crystal & space group & functional & absorption of a small sphere in water (400 to 700 nm) [μm²/μm³] & absorption of a small sphere in water (700 to 1350 nm) [μm²/μm³] \\
\hline
SrAu$_{2}$Sn$_{2}$ & C2/m & r²SCAN & 17 & 7.5 \\
TiNbPdAl & P4mm & r²SCAN & 14 & 4.0 \\
hexagonal Al3Ni2Er & P6/mmm, No. 191 & r²SCAN & 20 & 6.4 \\
CaIrGa$_{4}$ & Cmcm & r²SCAN & 16 & 4.1 \\
V$_{2}$IrAl & F-43m & r²SCAN & 6.9 & 2.8 \\
La$_{2}$Ir$_{3}$AgSb$_{4}$ & P-4m2 & r²SCAN & 16 & 8.7 \\
Ba$_{3}$Au$_{2}$In$_{4}$ & C2/m & r²SCAN & 21 & 5.4 \\
Ba$_{3}$Al$_{2}$Ge$_{2}$ & Immm & r²SCAN & 13 & 4.3 \\
Ba$_{2}$CuZn$_{3}$Ga$_{4}$ & P-4m2 & r²SCAN & 19 & 5.5 \\
AuSn2P & R3m & r²SCAN & 11 & 2.7 \\
La$_{2}$PdGa$_{7}$ & P4mm & r²SCAN & 12 & 4.1 \\
ZnZr4N3 & P63/mmc & r²SCAN & 23 & 4.5 \\
Ti10Si3Sb3 & P-62m & r²SCAN & 17 & 4.8 \\
Hf3TaAl2C2 & P3m1 & r²SCAN & 14 & 6.3 \\
TaNbMo$_{2}$ & P4/mmm & r²SCAN & 12 & 3.9 \\
Cu5Au & Cm & r²SCAN & 24 & 2.7 \\